Computed values

* Sr3Ga3N5 [P-1]: HSE formation energy -0.6 eV/atom
* Sc7Zn2B10 [Cmmm]: r²SCAN formation energy -0.8 eV/atom